Simulation summary

Compound	Space group	Case	Method	Ionization energy [eV]
α-V2O5	Pmmn	(100) surface, 7.1 Å film	LDA	7.98